Q: What does DFT-PBEsol give for a 3-atom Pt cluster on bare RuO2(110) (unreacted with the surface) (remark: the same calculation in r2SCAN+rVV10 missed its lab check; the slab's magnetism may be an artefact)?
A: The energy change on going from the flat-lying to the heaped or upright form is 0.33 eV.

Task: estimate the r2SCAN+rVV10 result for a 6-atom platinum nucleus on the clean RuAl(110) surface (before reaction with the surface) (remark: this method missed its lab check; a larger cell may hold a lower, longer shape; the program warned about an electronic state; the slab's magnetism may be an artefact).
Answer: energy change on going from the flat-lying to the heaped or upright form 1.20 eV

Q: What does r2SCAN+rVV10 give for a 3-atom Ag cluster on β-Si3N4(10-10) with 4.5 NH2 and 4.5 NH per nm² (unreacted with the surface) (remark: this method missed its lab check; may include a change of the surface itself)?
A: The energy change on going from the flat-lying to the heaped or upright form is 0.61 eV.